DFT results

| crystal | symmetry | functional | remark | energy of formation [eV/atom] |
|---|---|---|---|---|
| La3Y2LuSb3Bi3 | Cm | r²SCAN | - | -1.31 |
| Al1 Bi1 S2 | P2/c | GGA-PBEsol | - | -0.82 |
| Ca2Al2In | Immm | r²SCAN | - | -0.32 |
| CdSiCl6 | R-3 | HSE06 | doubtful: it includes the strain energy of another functional's geometry | -1.04 |
| Pb5 S4 Se1 | C2/m | MS0 | doubtful: it includes the strain energy of another functional's geometry | -0.49 |
| Au1 O2 Rb1 | C2/m | SevenNet-l3i5+D3(BJ) (machine-learned potential) | - | -0.77 |
| Al1 N6 Sc2 Y3 | Cmmm | HSE06 | - | -1.66 |
| Ba1 O8 Sr1 Y4 | F-43m | GGA-PBEsol | - | -3.38 |
| Sc2 Se1 Te1 | R-3m | r2SCAN-L | - | -1.46 |
| Cd2HgSTe2 | Imm2 | MACE-MPA-0 (machine-learned potential) | - | -0.38 |
| Be2 Mg1 S4 Zn1 | P-42m | mBEEF | - | -1.16 |
| Ba3W2N6 | I4/mmm | HSE06 | - | -0.75 |